First-principles data

Co<sub>4</sub>ScZn [F-43m] was studied in r²SCAN, where its Sc local moment equals -0.38 μB, its Co local moment equals 1.76 μB and its Zn local moment equals -0.06 μB. Within r²SCAN, Ba4Zn2Ga [R-3m] is found to have a Zn local moment of 0.16 μB and a Ga local moment of -0.19 μB. Within r²SCAN, ScCo4Au [F-43m] is found to have a Sc local moment of -0.39 μB and a Co local moment of 1.87 μB. La4SnGeO [Cmcm] was studied in r²SCAN, where its Sn local moment equals -0.04 μB and its Ge local moment equals -0.04 μB. Within r²SCAN, orthorhombic Ce-Y-Pb compound CeY₂Pb₇ [Cmmm] is found to have a Ce local moment of 1.02 μB. Mo<sub>2</sub>NiPt [Pmm2] was studied in r²SCAN, where its Ni local moment equals 0.25 μB. Within r²SCAN, Al<sub>3</sub>SbTi<sub>12</sub> [Pmmm] is found to have a Sb local moment of -0.04 μB. Cr<sub>4</sub>CuSe<sub>8</sub> [F-43m] was studied in r²SCAN, where its Cu local moment equals -0.13 μB and its Cr local moment equals 2.76 μB. Within r²SCAN, Ni<sub>7</sub>Ti [P-6m2] is found to have a Ti local moment of -0.20 μB. Within r2SCAN+U, MnIn2TiO6 [R3] is found to have a Mn local moment of 4.13 μB and a Ti local moment of 0.07 μB. GdI<sub>6</sub>K<sub>3</sub> [C2] was studied in r2SCAN+rVV10, where its Gd local moment equals 7.01 μB. FeNNi<sub>2</sub>Rh [P4/mmm] was studied in r²SCAN, where its Fe local moment equals 2.86 μB, its Ni local moment equals 0.57 μB and its Rh local moment equals 1.00 μB.